compound	functional	remark	result
interface between crystalline Pt₃W and a-Al₂O₃	r2SCAN	a learned potential made the glass; this method failed its lab check	Φm,eff 5.323 eV
LaPd₃ (100) contact on SrZn₂P₂ (0001)	r2SCAN+rVV10 with HSE06 band edges	this method failed a lab check: a barrier's change between two metals on one substrate	Schottky barrier Φn 0.95 eV; Schottky barrier Φp 0.49 eV
TiSi₂ (001) [Fddd]/Pb₂ZrTiO₆ (110) [perovskite (100)] interface	r2SCAN+rVV10	this method failed a lab check: work of separation	work of separation 1.62 J/m2
film of GaP (110) on AlInP₂ (100) [zincblende (110)], lattice match 3	r2SCAN+rVV10	this method missed its lab check	band offset VBM(GaP) − VBM(AlInP₂) 0.14 eV; band offset CBM(GaP) − CBM(AlInP₂) 0.11 eV
a-SiO₂/largely crystalline HfO₂ with a layer of (Al,Ba)Ox, Al:Ba = 50:50	r2SCAN with HSE06's opening	a learned potential made the glass	calculated slab bandgap 4.825 eV
interface between CdCu and a-HfO₂	r2SCAN	a learned potential made the glass; this method failed a lab check: effective work function on HfO₂	Φm,eff 3.870 eV
Nb/4H-SiC (0001̄)	r2SCAN with HSE06 band edges	this method failed its lab check	Schottky barrier Φn 0.88 eV; Schottky barrier Φp 2.25 eV
Be (0001)/B-terminated HfB₂ (0001) (aluminium diboride type)	r2SCAN+rVV10	-	work of separation 3.74 J/m2; Wad (capped at 2γ_metal) 3.74 J/m2; contact angle θ 29 degrees; interlayer distance at the interface 1.69 Å